First-principles data

| crystal | space group | case | experimental value | functional | remark | formation energy [eV per atom] |
|---|---|---|---|---|---|---|
| MgHgCrF6 | P4_2nm | - | - | PBE+U | - | -2.76 |
| In2GaPAs2 | P3m1 | - | - | PBEsol | - | -0.20 |
| BaCaZr2O6 | Imm2 | - | - | SevenNet-l3i5 (machine-learned potential) | - | -3.20 |
| In5GaAsBi5 | Pmm2 | - | - | PBE+D3 | - | -0.01 |
| TaTiC2 | P-6m2 | - | - | r2SCAN | - | -0.18 |
| cubic BaZrO3 | Pm-3m | - | formation enthalpy = -1779.5 kJ/mol (298 K) | SevenNet-0 (machine-learned potential) | - | -3.27 |
| Hg3SeTe2 | P3m1 | - | - | r2SCAN+D3(BJ) | - | -0.18 |
| ScBi2AlO6 | R3 | - | - | PBEsol | - | -2.25 |
| Pr5Co2In4 | Pbam | - | - | PBE | - | -0.37 |
| TiSiC2 | P3m1 | - | - | PBEsol | - | -0.14 |
| NaCl-type aluminum antimonide | - | - | AlSb (sphalerite, F-43m): formation enthalpy = -12.44 kcal/mol, or -0.2697 eV/atom (298 K, extrapolated from 800 K with constant ΔCp, solid-electrolyte emf) | PBE | - | 0.04 |
| ordered Hf0.2Ti0.8N | I4/m | - | - | PBEsol | - | -1.94 |
| Al4Ga3As7 | R3m | R3m chemical order, 29% hetero-pairs | - | r2SCAN | doubtful: it includes the strain energy of another functional's geometry | -0.55 |
| ordered W0.5Mo0.5S2 | - | free-standing 2D crystal | - | rSCAN | doubtful: it includes the strain energy of another functional's geometry | -0.95 |
| cubic PbTiO3 | Pm-3m | - | PbTiO3 (macedonite, P4mm): formation enthalpy = -1198.7 kJ/mol (298.15 K) | revTPSS | doubtful: it includes the strain energy of another functional's geometry | -2.33 |
| hexagonal lithium zinc antimonide | P6_3mc | - | - | PBEsol | - | -0.37 |
| anatase-type zirconia | - | - | ZrO2 (baddeleyite, P21/c): formation enthalpy = -258.2 kcal/mol, or -3.732 eV/atom | r2SCAN | - | -3.76 |
| TiCrN | Cmmm | - | - | PBE | - | -0.87 |
| SrHfTe6 | - | free-standing 2D crystal | - | PBEsol | - | -0.62 |
| CaAsO3 | Fm-3m | - | - | PBEsol | - | -1.88 |
| InBNP | Cm | - | - | PET-OMat-S (machine-learned potential) | doubtful: it includes the strain energy of another functional's geometry | 0.29 |
| erbium arsenide (ErAs) | Fm-3m | - | formation enthalpy = -75.6 kcal/mol (NaCl structure) | r2SCAN+D3(BJ) | doubtful: it includes the strain energy of another functional's geometry | -1.42 |
| CuMnCrF6 | P-31c | - | - | PBE+U | - | -2.56 |
| SiSb2 | Pa-3 | - | - | PBEsol | - | 0.19 |